Pb7C3 (Imm2) | HSE | calculated band gap 0.00 eV
NbMoSi (P-62m, hexagonal) | r²SCAN | density of states within about 0.2 eV of the Fermi level 0.356 states/eV per atom
Hf₂MoN₃ (Immm, orthorhombic) | PET-MAD-S 1.6 (machine-learned potential) | lowest optical phonon at the zone centre (negative if imaginary) -217.2 cm⁻¹
Sc₂PdAl₃ (R-3m, rhombohedral) | PBEsol+SOC | density of states within about 0.2 eV of the Fermi level 0.747 states/eV per atom
ZrNbCN (P2₁/m, monoclinic) | GGA-PBEsol (remark: without LO-TO splitting) | highest zone-center phonon frequency 648 cm⁻¹
Na2Cd2SSe2 (C2/m) | GGA-PBEsol | mean electron effective mass 0.17 electron masses
YPdCu₂ (Fm-3m, cubic) | PET-OMAD-S (machine-learned potential) | highest zone-centre vibration of the computed cell 198.4 cm⁻¹
TaVGe (I4/mmm, tetragonal) | r2SCAN+rVV10 | density of states within about 0.2 eV of the Fermi level 0.552 states/eV per atom | energy relative to the P4/nmm structure 10.52 meV/atom